isotropic Eliashberg theory in PBEsol run on D019 Mg0.25Cd0.75 in P63/mmc, #194 finished: superconducting critical temperature Tc from the isotropic Eliashberg equations = 0.0 K; vs observed: superconducting temperature = 0.185 K (DO_19)
isotropic Eliashberg theory in r2SCAN run on Nb3MoSe8 in Pm finished: superconducting critical temperature Tc from the isotropic Eliashberg equations = 15.8 K
isotropic Eliashberg theory in PBEsol run on Ta2Ru6B in Fm-3m, #225 finished: superconducting critical temperature Tc from the isotropic Eliashberg equations = 1.3 K
isotropic Eliashberg theory in r2SCAN run on ScNiGe in Pnma, #62 finished: superconducting critical temperature Tc from the isotropic Eliashberg equations = 0.2 K